Computed values

Task: estimate the HSE06+BSE result for BaSF6 (#5).
Answer: lowest direct exciton binding energy 2.195 eV, E_opt (first bright exciton) 3.901 eV, onset of the high-absorption region (α ≥ 10/μm) 3.744 eV, power reflection coefficient at 589 nm 6.978 % and index of refraction at 589 nm 1.718

Q: What does revTPSS give for Al3BAs4 (#160)?
A: The computed Eg is 0.45 eV.

Task: estimate the rev-vdW-DF2 result for WSBr2I2 (#1).
Answer: hole effective mass (harmonic mean over directions) 2.565 m0

Q: What does r2SCAN meta-GGA give for Ta4GaGeC2 (#187)?
A: The atomic volume is 14.2 A^3/atom.

Q: What does r2SCAN meta-GGA give for K3Tl2Br5 (#139)?
A: The enthalpy of formation is -1.68 eV per atom.

Q: What does DFT (PBEsol) give for SnSi7C8 (#160) (-1% biaxial strain in the (0001) plane)?
A: The hole effective mass (harmonic mean over directions) is 0.607 m0, the strain energy per atom is 3.833 meV/atom and the ⟨σ∥⟩ (tension positive) is -5.594 GPa.

Task: estimate the PET-OMat-S (machine-learned potential) result for Ti3MoSi2 (#164).
Answer: c44 47.98 GPa, ν (Hill average) 0.330, aggregate compressional wave velocity VP 6.633 km s⁻¹, vt (polycrystal) 3.342 km s⁻¹ and Debye temperature from elastic wave velocities 453.6 K

Task: estimate the r2SCAN-L result for Pt2Al (Pnma).
Answer: computed Eg 0.00 eV

Q: What does r2SCAN meta-GGA give for TaMoRu2Ni2Si6 (Cm) (+2% uniaxial strain along [001])?
A: The atomic volume is 14.9 A^3/atom.

Q: What does PBEsol+SOC give for Co2Al3 (#164)?
A: The DOS near EF (about ±0.2 eV) is 0.788 states/eV per atom.

Q: What does HSE06 hybrid DFT give for CsGeO (I4/mmm) (remark: doubtful: it includes the strain energy of another functional's geometry)?
A: The enthalpy of formation is -0.76 eV per atom.

Task: estimate the HSE06+D3(BJ) result for VBr2I (#40) (spins parallel).
Answer: magnetic moment per atom 0.50 μB per atom

Task: estimate the HSE06 hybrid DFT result for Cu2FeAlO4 (#162) (remark: doubtful: the run may have ended in a false, metastable or unconverged electronic or spin state).
Answer: magnetic moment per atom 0.46 μB per atom

Q: What does MS2 give for Cd2SnGeAs4 (#42)?
A: The DOS near EF (about ±0.4 eV) is 0.140 states/eV per atom.

Q: What does r2SCAN meta-GGA give for NaBaVF6 (P312) (-0.5% biaxial strain in the (0001) plane)?
A: The magnetic moment per atom is 0.22 μB per atom.

Q: What does optB86b-vdW give for MnRu (#74)?
A: The magnetic moment per atom is 1.63 μB per atom.

Task: estimate the r2SCAN meta-GGA result for Mg3Y2LuN3O3 (#12) (on the lattice of Mg3LuSc2N3O3).
Answer: mean distance to the closest neighbouring atom 2.192 Å and Y-site bond length averaged over the 6 nearest neighbours 2.233 Å

Task: estimate the HSEsol result for NbMn2Te6 (#12) (+1.6% biaxial strain in the (010) plane).
Answer: magnetic moment per atom 0.77 μB per atom

Task: estimate the DFT (PBEsol) result for Nb3V (Cmcm).
Answer: atomic volume 16.4 A^3/atom

Q: What does HSE06 hybrid DFT give for Mg3Zn3S4Se2 (P3m1) (-1% uniaxial strain along [1-100])?
A: The computed direct gap Eg,dir is 3.038 eV, the hole effective mass (harmonic mean over directions) is 0.511 m0, the strain energy per atom is 0.519 meV/atom and the uniaxial stress σ (positive in tension) is -0.676 GPa.

Q: What does PET-OMat-S (machine-learned potential) give for Mn4Co8Sn3Si (#166) (remark: without LO-TO splitting)?
A: The highest-frequency Γ mode without LO–TO splitting is 342 cm-1.

Q: What does PET-OMat-S (machine-learned potential) give for ZrAlGe (#63)?
A: The K0 is 103 GPa.

Task: estimate the DFT-LDA result for Y2IrPd3 (#166) (at 4 GPa).
Answer: DOS near EF (about ±0.2 eV) 0.762 states/eV per atom

Q: What does DFT (PBEsol) give for EuCd (#62)?
A: The magnetic moment per atom is 3.67 μB per atom.